With PET-MAD-S 1.6 (machine-learned potential), we obtain for tetragonal Ag2Cu2Te4Ti (#121) a minimum optical phonon frequency ω_min at the Γ point (imaginary modes negative) of 43.74 cm⁻¹.
Calculations on tetragonal B7N4P3 (#119) (P = 4.5 GPa) with DFT-r2SCAN yield a cell volume per atom of 8.0 Å³ per atom.
With DFT-r2SCAN, we obtain for orthorhombic ordered Ti0.5Hf0.5Ga0.5Al0.5 (#47) a volumetric mass density of 7.874 g/cm^3, an average nearest-neighbor distance ⟨dNN⟩ of 2.884 Å, a lattice parameter along the a axis of 4.070 Å, a cell length b of 4.088 Å, a cell parameter along the c axis of 4.095 Å and a mean Hf-site bond distance (CN = 12) of 2.888 Å.
With DFT-r2SCAN, we obtain for SrBaAgBi (F-43m) (on the lattice of SrCaAgBi) an average nearest-neighbor distance ⟨dNN⟩ of 3.397 Å and a mean Ba-site bond distance (CN = 8) of 3.397 Å.
Calculations on trigonal Nb2OSe3 (#156) with r2SCAN+D3(BJ) (remark: without LO-TO splitting) yield a highest Γ-point phonon frequency of 465 cm⁻¹.
Calculations on tetragonal C4Mo3N2Ti3 (#99) with DFT (LDA) yield a calculated E_gap of 0.00 eV.
Calculations on rhombohedral ordered ZnSi0.5Ge0.5Se3 (#146) with optPBE-vdW yield a cell volume per atom of 23.5 Å³ per atom.
With vdW-DF-cx, we obtain for TaNi2As2 (P-3m1) (on the lattice of HfNi2As2) an average DOS within approximately ±0.2 eV of the Fermi level of 0.499 states/eV per atom.
Calculations on tetragonal AgH4NS4W (#82) with r2SCAN+D3(BJ) yield an E_f of -0.48 eV per atom.
Calculations on BaSrPtGe (R3m) with MACE-MPA-0 (machine-learned potential) yield a cell volume per atom of 36.5 Å³ per atom.
Calculations on monoclinic BIn2N4Sc (#12) with PBE0-1/3 yield a calculated minimum direct band gap of 2.703 eV.
With DFT-r2SCAN, we obtain for rhombohedral iridium(VI) oxide (#167) a cell volume per atom of 10.6 Å³ per atom.
Calculations on monoclinic AlAs3In2 (#8) with WC yield an average DOS within approximately ±0.2 eV of the Fermi level of 0.390 states/eV per atom.
With DFT-PBEsol, we obtain for In2Ga5N7 (I-4m2) a hole effective mass (harmonic mean over directions) of 0.247 m_e, a Voigt–Reuss–Hill shear modulus of 84.89 GPa, an aggregate Young's modulus Y (VRH) of 218.4 GPa, an elastic stiffness c11 of 312.1 GPa and an elastic stiffness c12 of 59.93 GPa.
Calculations on CsCl-type potassium hydride (#221) ((001) biaxial strain, ε = -2.4%) with DFT (LDA) yield a calculated minimum direct band gap of 2.972 eV.
With rVV10, we obtain for trigonal HfSn2Te6 (#164) a minimum optical phonon frequency ω_min at the Γ point (imaginary modes negative) of 13.25 cm⁻¹.
Calculations on monoclinic ordered Hf0.5Zr0.5TaSi (#8) with r2SCAN+SOC yield an average DOS within approximately ±0.2 eV of the Fermi level of 0.523 states/eV per atom.
With rev-vdW-DF2, we obtain for monoclinic LaS3Se2TeTl3Y2 (#8) a hole effective mass (harmonic mean over directions) of 0.353 m_e and a formation energy referenced to the Cm phases of La3Tl3S3TeSe2 and Y3Tl3S3TeSe2 of 7.063 meV per atom.
With DFT (LDA), we obtain for tetragonal Ge2HfPt (#129) a minimum optical phonon frequency ω_min at the Γ point (imaginary modes negative) of 67.80 cm⁻¹.
With SevenNet-l3i5 (machine-learned potential), we obtain for CdZnAl4O8 (R3m) a Voigt–Reuss–Hill shear modulus of 64.88 GPa, an aggregate Young's modulus Y (VRH) of 173.8 GPa, an elastic stiffness c11 of 282.1 GPa, an elastic stiffness c12 of 122.6 GPa, an elastic stiffness c13 of 124.9 GPa and an elastic stiffness c33 of 311.4 GPa.
With DFT (LDA), we obtain for tetragonal AuCuIn4 (#97) (remark: doubtful: it includes the strain energy of another functional's geometry) an E_f of -0.09 eV per atom.
Calculations on cubic HgKPSr (#216) with HLE16 yield a calculated E_gap of 1.43 eV.
Calculations on SrAuAs (P63/mmc) with N12 yield a minimum optical phonon frequency ω_min at the Γ point (imaginary modes negative) of 41.66 cm⁻¹.
Calculations on orthorhombic BrI3Rb2Sn (#71) with r2SCAN+D3(BJ)-ATM (remark: without LO-TO splitting) yield a highest Γ-point phonon frequency of 106 cm⁻¹.